First-principles data

formula & symmetry & functional & calculated band gap [eV] \\
\hline
LaRh3SiB & Cmcm & DFT-r2SCAN & 0.00 \\
PdIrF₆ & R3̄ & DFT-HSE06 & 1.96 \\
Rb₂NaTiOF₅ & I4mm & DFT-HSE06 & 6.07 \\
MnGa₂Br₈ & C2/m & r²SCAN+U+rVV10 & 3.22 \\